diopside (MgCaSi2O6) by PBE0 -> calculated bandgap energy 7.76 eV
InGa7P8 (P3m1), +2% biaxial strain in the (0001) plane by HSE06@PBE -> calculated bandgap energy 1.47 eV
Ti2ZrHfSi4 (Pm, no. 6), +3.6% biaxial strain in the (001) plane by DFT (PBE) -> calculated bandgap energy 0.00 eV
ReMoS3Se (P-6m2, no. 187), +2% biaxial strain in the (0001) plane by WC -> calculated bandgap energy 0.00 eV